Computed values

At the PBEsol level, the (111) surface of Pt3In8Ga (space group Pm-3m) (7.4 Å film) shows a surface formation energy of 0.8 J m⁻².